ωB97X-D3(BJ) run on gaseous Ru(chd)(CO)3, chd: 1,3-cyclohexadiene finished: electric dipole magnitude = 2.26 D
r2SCAN meta-GGA run on a Si dangling bond (backed by three O) near the interface of SiO2 on Si(001) (model 4), 3.8 Å into the amorphous SiO2 from interface 1, total charge 0, reaction: Si• + H2 → Si-H + H (remark: one path at one site in one model; the same calculation in HSE06 missed its lab check) finished: forward barrier height = 0.40 eV, activation energy of the reverse reaction = 0.12 eV, reaction energy = 0.29 eV
r2SCAN meta-GGA run on In-Ga-Zn oxide (amorphous, 5:1:6 metal atomic ratio), O atom (bonded to 2 In and 2 Zn; 3.94 Å from the defect) at interstitial H (charge +1; as a hydroxyl; nearest metals Zn at 2.6 Å, Zn at 2.6 Å, In at 2.6 Å, Zn at 2.8 Å and Zn at 2.8 Å) (remark: such values missed their lab check; a learned potential made the glass; includes a lasting rearrangement of the glass) finished: ¹⁷O quadrupolar coupling constant C_Q = -1.98 MHz, electric field gradient asymmetry parameter = 0.31
rev-vdW-DF2 run on silver incorporated at one Si lattice site 0.4 Å beneath the NbSi2(10-12) surface (Si-terminated) finished: height h of Ag above the top atoms of the bare surface = 0.12 Å, displacement Δr of Ag from its nominal lattice site = 0.52 Å, shortest Ag–Nb distance = 2.87 Å, shortest Ag–Si distance = 2.89 Å, AIM atomic charge q_Ag = -0.28 e, maximum host-atom displacement = 0.06 Å
r²SCAN+rVV10 run on Co_Pt in free-standing monolayer 1T-PtSe2 (remark: such values missed their lab check) finished: (0/−) level relative to the valence band maximum = 0.66 eV, (0/−) level's depth below the conduction band minimum = 0.92 eV, ε(0/-1) vs. vacuum = -5.29 eV
LAK on r²SCAN geometries run on 4H-SiC:Al (P63mc, [Al] = 1.3×10²¹ cm⁻³, 2.78% of C sites), dopants: neutral and periodic, site: quasi-cubic, neighbors: 4 Si, lattice: undoped r2SCAN, site symmetry: 3m, SOC: off (remark: not checked against measurements; another form is close in energy, and other methods may prefer it) finished: net magnetisation per impurity atom = 1 μ_B, local magnetic moment of Al = 0.15 μ_B, spin moment on the atoms adjacent to Al = 0.21 μ_B
RPBE + Boltzmann transport run on LuGe2 [Cmcm, #63] (remark: the same calculation in r2SCAN missed its lab check) finished: ρa(295 K), phonon-limited = 24.3 μΩ cm, ρb(295 K), phonon-limited = 38.2 μΩ cm, phonon-limited electrical resistivity along c at 295 K = 16.6 μΩ cm, direction-averaged phonon-limited resistivity at 295 K = 23.5 μΩ cm
r²SCAN with HSE06 band edges run on ZrHfO4 [Cmmm, #65], germanium atom occupying a hafnium lattice site, growth conditions chosen to minimise the dopant's formation energy, chemical potentials of -3.38 eV (Ge) and -9.21 eV (Hf) referenced to the elements (remark: the host itself is unstable; the chemical potentials are unsure; not checked against measurements) finished: formation energy (charge +2, Fermi level at VBM) = 0.38 eV, formation energy (charge 0, Fermi level at VBM) = 0.90 eV, formation energy (charge -1, Fermi level at VBM) = 5.16 eV, formation energy (charge -2, Fermi level at VBM) = 8.55 eV, defect formation energy at mid-gap = 0.90 eV